Simulation summary

formula & symmetry & case & functional & film refractive index at 270 nm & Im(ñ) of the film at 270 nm \\
\hline
VSbO5 & P21/c & gap: HSE06, wavelength: 270, period: 100, width: 30, height: 150 & r2SCAN with the gap of HSE06, with independent particles & 2.97 & 1.46 \\